First-principles data

bare Mo(110), reaction Ru(tmm)(CO)3 → Ru(tmm)(CO)2* + CO* (Ru(tmm)(CO)3 = tricarbonyl(trimethylenemethane)ruthenium) at a full inhibitor layer of aniline (bound by aniline → C6H6N* + ½ H2; 2.6 per nm²), less one molecule per cell,, 1.54 nm² cell by r2SCAN+rVV10 (remark: not checked against measurements) => ΔE, separated reactants → adsorbed products -4.20 eV
amorphous SiO2 with 4.1 OH per nm², reaction O-H* + Ru(tmm)(CO)3 → O-Ru(CO)3(tmm·H)* (Ru(tmm)(CO)3 = tricarbonyl(trimethylenemethane)ruthenium) at a full inhibitor layer of CF3COOH (bound by CF3COOH + OH* → C2O2F3* + H2O; 3.4 per nm²), less one molecule per cell,, 1.45 nm² cell by rev-vdW-DF2//r2SCAN+rVV10 (remark: not checked against measurements; one patch of a glass that a learned potential made; the slab has a lower form) => ΔE, separated reactants → adsorbed products -0.09 eV
the reaction SiN(CH3)2* + H* → HN(CH3)2* + Si* on Si-terminated CoSi2(111) by rev-vdW-DF2 (remark: not checked against measurements) => reaction energy at infinite separation of the adsorbed species 0.09 eV
reaction Al(iPr-amd)(CH3)* → Al(iPr-amd)* + CH3* on Al/Co-terminated CoAl(110), iPr-amd: N,N'-diisopropylacetamidinate by r2SCAN+rVV10//rev-vdW-DF2 (remark: this method puts whole depositions too far uphill; the slab's lower magnetic state isn't used) => reaction energy at infinite separation of the adsorbed species -0.69 eV
the reaction Ru(C2H5)Cp(CO)2* + H* → RuCp(CO)2* + C2H6* on Ru(0001) by RPBE//rev-vdW-DF2 (remark: this method puts whole depositions too far uphill) => reaction energy at infinite separation of the adsorbed species -1.25 eV
the reaction SiOH* → OH* + Si* on Si-terminated tetragonal MoSi2(112) by r2SCAN+rVV10//rev-vdW-DF2 (remark: not checked against measurements; the surface itself rearranges) => reaction energy at infinite separation of the adsorbed species -0.49 eV
AlH2(CH3)* fragmentation step giving AlH2* + CH3* on an IrAl(110) slab with an Al/Ir mixed termination by r2SCAN+rVV10//rev-vdW-DF2 (remark: this method puts whole depositions too far uphill; a bond is so stretched that an adsorbate may be little more than its pieces) => reaction energy at infinite separation of the adsorbed species 0.86 eV
Ir(CH2CHCH2)2(a) → Ir(CH2CHCH2)(CH2CHCH)(a) + H(a) on the Ir(211) facet by r2SCAN+rVV10//rev-vdW-DF2 (remark: this method puts whole depositions too far uphill) => reaction energy at infinite separation of the adsorbed species -0.53 eV
MoO2(NH3)Br2* → MoO2Br2* + NH3* on the Mo/N-terminated β-Mo2N(001) surface by optB88-vdW//rev-vdW-DF2 (remark: this method puts whole depositions too far uphill; the program warned about an electronic state) => reaction energy at infinite separation of the adsorbed species -0.17 eV
reaction C2H6* → 2 CH3* on Si-terminated C49-TiSi2(021) (axes a < c < b) by r2SCAN+rVV10//rev-vdW-DF2 (remark: not checked against measurements) => reaction energy at infinite separation of the adsorbed species -1.27 eV
RhH(PF3)4* → RhH(PF3)3* + PF3* on Rh(111) precovered with 5.1 P atoms/nm², 1.57 nm² surface supercell by RPBE//rev-vdW-DF2 (remark: this method puts whole depositions too far uphill; the surface itself rearranges) => reaction energy at infinite separation of the adsorbed species -0.20 eV
step in which adsorbed CH3CH(CH)NC(CH3)O and adsorbed O react to give adsorbed CH3CH(C)NC(CH3)O and adsorbed OH on Co(0001) by RPBE//rev-vdW-DF2 (remark: not checked against measurements) => reaction energy at infinite separation of the adsorbed species 0.14 eV